Computed values

## [Zr(C2H3O2)(OH)(H2O)5]2+ in water, dodecahedral, singlet, ligand bound by 2 carboxyl O; ligand, in any protonation state: acetate
B3LYP-D4/C-PCM with no outer waters results
highest harmonic vibrational frequency: 3814 1/cm

## [Ru(C10H12N2O8)(H2O)]²⁻(aq), octahedral, singlet, ligand bound by 2 amine N and 3 carboxyl O; ligand, in any protonation state: ethylenediaminetetraacetate
B3LYP-D4/C-PCM with no outer waters results
highest harmonic vibrational frequency: 3806 1/cm

## [TaO(C9H6NO)(OH)3]⁻(aq), distorted octahedral, singlet, ligand bound by 1 phenolic O and 1 ring N; ligand, in any protonation state: 8-hydroxyquinolinate
B3LYP-D4/C-PCM with no outer waters results
highest harmonic vibrational frequency: 3828 1/cm

## aqueous [Ce(C5H7NO4)(H2O)5]⁺, square antiprismatic, doublet, ligand bound by 1 amine N and 2 carboxyl O; ligand, in any protonation state: L-glutamate
B3LYP-D4/C-PCM with no outer waters results
highest harmonic vibrational frequency: 3839 1/cm

## [Co(NO3)3(H2O)3]⁻(aq), octahedral, quartet, ligand bound by 3 O; ligand, in any protonation state: nitrate
B3LYP-D4/C-PCM with no outer waters results
highest harmonic vibrational frequency: 3802 1/cm

## [TiO(C3H4O3)(OH)2]²⁻(aq), distorted trigonal bipyramidal, singlet, ligand bound by 1 alcohol O and 1 carboxyl O; ligand, in any protonation state: L-lactate
B3LYP-D4/C-PCM with no outer waters results
highest harmonic vibrational frequency: 3823 1/cm

## [Ru(NH3)5(H2O)2]⁴⁺(aq), singlet, capped trigonal prismatic
B3LYP-D4/C-PCM with no outer waters results
highest harmonic vibrational frequency: 3776 1/cm

## SnI(H2O)5⁺ (aq), pentagonal pyramidal, singlet
B3LYP-D4/C-PCM with no outer waters results
remark: a structure keeps a stray imaginary mode
highest harmonic vibrational frequency: 3834 1/cm

## Hf(C2O4)(OH)(H2O)4⁺ (aq), pentagonal bipyramidal, singlet, ligand bound by 2 carboxyl O; ligand, in any protonation state: oxalate
B3LYP-D4/C-PCM with no outer waters results
highest harmonic vibrational frequency: 3901 1/cm

## [WO3(C6H5O)(OH)]²⁻(aq), distorted trigonal bipyramidal, singlet, ligand bound by 1 phenolic O; ligand, in any protonation state: phenolate
B3LYP-D4/C-PCM with no outer waters results
highest harmonic vibrational frequency: 3754 1/cm

## aqueous [SbOF3(OH)2]²⁻, octahedral, singlet
B3LYP-D4/C-PCM with no outer waters results
highest harmonic vibrational frequency: 3776 1/cm

## [Mg(C2H5O7P2)(H2O)4]⁻(aq), octahedral, singlet, ligand bound by 2 phosphoryl O, protonated at alcohol O and phosphoryl O; ligand, in any protonation state: 1-hydroxyethane-1,1-diphosphonate
B3LYP-D4/C-PCM with no outer waters results
highest harmonic vibrational frequency: 3841 1/cm

## [TiO(H3SiO4)2(OH)2]²⁻(aq), distorted square pyramidal, singlet, ligand bound by 2 O, protonated at O ×6; ligand, in any protonation state: silicate
B3LYP-D4/C-PCM with no outer waters results
highest harmonic vibrational frequency: 3827 1/cm

## Cr(C6H6O7)(H2O)4⁺ (aq), octahedral, quartet, ligand bound by 1 alcohol O and 1 carboxyl O, protonated at carboxyl O ×2; ligand, in any protonation state: citrate
B3LYP-D4/C-PCM with no outer waters results
highest harmonic vibrational frequency: 3805 1/cm

## RuBr2(H2O)4⁺ (aq), doublet state, octahedral geometry
B3LYP-D4/C-PCM with no outer waters results
highest harmonic vibrational frequency: 3791 1/cm

## [Co(C10H8N2)(H2O)4]2+ in water, octahedral, quartet, ligand bound by 2 ring N; ligand, in any protonation state: 2,2′-bipyridine
B3LYP-D4/C-PCM with no outer waters results
highest harmonic vibrational frequency: 3832 1/cm

## [Sc(C6H5O7)(OH)(H2O)3]⁻(aq), distorted capped trigonal prismatic, singlet, ligand bound by 1 alcohol OH and 2 carboxyl O, protonated at coordinated alcohol O; ligand, in any protonation state: citrate
B3LYP-D4/C-PCM with no outer waters results
highest harmonic vibrational frequency: 3839 1/cm

## [Rh(NH2OH)(H2O)5]³⁺(aq), octahedral, singlet, ligand bound by 1 amine N, protonated at O on N; ligand, in any protonation state: hydroxylamine
B3LYP-D4/C-PCM with no outer waters results
highest harmonic vibrational frequency: 3770 1/cm

## aqueous [Ge(C6H5O7)]⁻, distorted trigonal pyramidal, singlet, ligand bound by 1 alcohol O and 2 carboxyl O, protonated at carboxyl O; ligand, in any protonation state: citrate
B3LYP-D4/C-PCM with no outer waters results
highest harmonic vibrational frequency: 3156 1/cm

## aqueous [Hf(C4H3O5)(OH)(H2O)3], distorted capped octahedral, singlet, ligand bound by 1 alcohol O and 2 carboxyl O; ligand, in any protonation state: L-malate
B3LYP-D4/C-PCM with no outer waters results
highest harmonic vibrational frequency: 3835 1/cm

## aqueous [Sn(H3SiO4)(OH)4(H2O)]⁻, octahedral, singlet, ligand bound by 1 O, protonated at O ×3; ligand, in any protonation state: silicate
B3LYP-D4/C-PCM with no outer waters results
highest harmonic vibrational frequency: 3818 1/cm